First-principles data

Formula; Space group; measured; Theory; Result
orthorhombic Ba2Cu3Ge5; Ibam; -; Meep, on r²SCAN; "contrast for dense lines and spaces on the mask 92.7 %; mask ΔBF between two pitches 11.1 nm"
Cu2Sb; P4/nmm; formation enthalpy = -12.6 kJ/mol (γ); r²SCAN+rVV10; formation energy per atom 0.02 eV atom⁻¹